Calculated properties

We ran ωB97M-V//r²SCAN+rVV10 on the reaction Hf* + F* + Si(CH3)3(OCH3)(g) → Hf(OCH3)* + SiF(CH3)3(g) at the added Hf atom (originally bonded to 6 F) on HfF4(100) with one added HfF4 unit (1.52 nm² cell) (remark: not checked against measurements) and found that its ligand uptake energy (negative = exothermic) is -0.56 eV.

We ran r²SCAN+rVV10 on the reaction O-H* + O-La(OH)2* → (O)2La(OH)* + H2O (condensation; following O-H* + LaCp3 → O-La(C5H5)2* + CpH and then O-La(C5H5)2* + H2O → O-La(C5H5)(OH)* + CpH and then O-La(C5H5)(OH)* + H2O → O-La(OH)2* + CpH; the grafted La is bonded to two O and three OH of the surface) on amorphous SiO2 with 4.1 OH per nm² (1.45 nm² cell) (remark: one patch of a glass that a learned potential made; other bonds change too) and found that its TS bond length of the new H-O bond is 1.31 Å, its TS bond length of the scissile O-H bond is 1.13 Å, its TS bond length of the scissile La-O bond is 2.33 Å and its lower bound on the magnitude of the unstable-mode frequency at the transition state is 407 cm-1.

We ran r²SCAN on r²SCAN+rVV10 geometries on an N atom (in C4H12N2Sb; bonded to 2 C and Sb, and to Hf of the surface; one of 2 alike) of the adsorbed product of the step O-H* + Sb(NMe2)3 → O-Sb(NMe2)2* + HNMe2 on hydroxylated m-HfO$_{2}$(-111) with terminal and bridging OH coverages of 2.3 and 2.3 nm⁻² (θ = 0.76 nm⁻²) (remark: the product may have lower forms) and found that its ground-state QTAIM charge of N is -1.24 e and its initial-state N 1s CLS range over like atoms (max − min) is 0.23 eV.

When an O atom (neighbours Ga at 1.84 Å (which has 5 O), In at 2.16 Å (6 O), In at 2.30 Å (6 O)) in a-InGaO (In:Ga = 1:2) (undefected host, quenched structure no. 4, broadening width 1 eV, energies corrected to reproduce the experimental peak in ZnO) is calculated with LAK with a full core hole on r²SCAN geometries (remark: such values missed their lab check; a learned potential made the glass), the O K-edge absorption onset at a cross section of 0.25 Mb is 531.71 eV, the O K-edge absorption centroid position in the 528–548 eV window is 538.16 eV, the location of the 1st of 2 maxima in the O K-edge absorption cross-section is 533.4 eV and the O K-edge XAS peak position (peak 2 of 2) is 536.8 eV.

We ran RPBE//r²SCAN+rVV10 on the etch step (*N)2(*NH)SnF + HCl(g) → (*N)2SnClF···*NH2 (HCl adding across the Sn-N back bond (to *NH); Sn in place of the reacting Si atom) on (0001) surface of β-Si$_{3}$N$_{4}$ terminated by NH$_{2}$ (6.0 nm⁻²) and NH (6.0 nm⁻²) (1.50 nm² slab model) (remark: not checked against measurements) and found that its reaction energy ΔE$_{r}$ (product relative to isolated reactants) is -0.61 eV.

We ran a mean-field microkinetic model on optB88-vdW//rev-vdW-DF2 (worse than guessing on published processes) on thermal ALD of RuAl on Al/Ru-terminated RuAl(110) from Ru(acac)2(CO)2, then AlH3(N(CH3)3) (doses: 10 Pa for 2 s then 100 Pa for 10 s, with 5 s purges, acac: acetylacetonate) (remark: this model missed its lab check; the model has no sink for the precursor's carbon, so any that stays limits growth; the cycles deposit an excess of the co-reactant's metal, off the film's composition, with solid C favoured; the co-reactant alone keeps depositing its own metal) and found that its net per-cycle Al growth at 300 °C is 1.2e+07 atoms/nm², its net per-cycle Ru growth at 300 °C is 1.0 atoms/nm², its net per-cycle Al growth at 400 °C is 1.1e+07 atoms/nm² and its net per-cycle Ru growth at 400 °C is 1.9 atoms/nm².

We ran PBEsol on rescaled r²SCAN geometries on a freestanding NW (wire axis ∥ [110], D = 1.09 nm) of Al$_{3}$Ru$_{2}$ (I4/mmm, #139) (wire stoichiometry Al$_{18}$Ru$_{12}$, 30 atoms in the 1D unit cell) (remark: this method missed its lab check on elements' work functions) and found that its Φ is 4.17 eV.

We ran RPBE on the Sn–vacancy pair moving on the Pt sublattice in fcc platinum (path: the lowest for long-range travel) and found that its migration energy is 1.20 eV.

We ran r²SCAN on Rh on N's site in Ta4N5 (I4/m) (the lowest of the inequivalent sites) and found that its net Bader charge of rhodium is -0.75 e, its Rh magnetic moment is 0 μ_B, its trace of the relaxation volume tensor is 6.6 Å^3, its minimum Rh-N distance is 2.44 Å and its minimum Rh-Ta distance is 2.52 Å.

When polar orthorhombic (Pca21) HfO2 with Be on 3.12% of the cation sites and compensating vacancies on 1.56% of the O sites ((001) film at +2% biaxial strain, one quasi-random Hf31BeO63 cell, uniform polarization reversal with oxygen crossing the cation planes, through Pbcm) is calculated with r²SCAN+rVV10 (remark: not checked against measurements), the ΔE$_{sw}$ (switching barrier) is 171.7 meV per formula unit, the energy of the polarization-reversed state with respect to the starting state, for a fixed dopant arrangement is 19.1 meV per formula unit and the ½ΔP on switching, c-axis component is 72.4 μC/cm2.

When an O atom (of a hydroxyl; neighbours Ga at 1.93 Å (which has 5 O), Ga at 2.09 Å (4 O); H at 0.973 Å; 0.97 Å from the defect) at interstitial H (charge -1; as a hydroxyl; nearest metals Ga at 2.4 Å, Ga at 2.5 Å, Ga at 2.6 Å, Ga at 2.8 Å and Zn at 3.0 Å) in amorphous Ga-Zn oxide (Ga:Zn = 2:1) is calculated with r²SCAN (remark: such values missed their lab check; a learned potential made the glass; metals trap two of the electrons; includes a lasting rearrangement of the glass), the nuclear quadrupole coupling constant C_Q of ¹⁷O is -5.67 MHz and the asymmetry η$_{Q}$ of the quadrupole coupling tensor is 0.46.

We ran LAK on r²SCAN geometries on InAs (F-43m) with Sb on 1.56% of the As sites (2.8×10²⁰ cm⁻³) (periodic array of neutral dopants, at the undoped r2SCAN+rVV10 lattice, no spin-orbit coupling) (remark: not checked against measurements) and found that its Ω$_{cell}$ × rms electron–dopant matrix element M$_{kk}$′ for k and k′ 0.45 Å⁻¹ apart at 1.25 eV from the band edge is 53 eV Å³.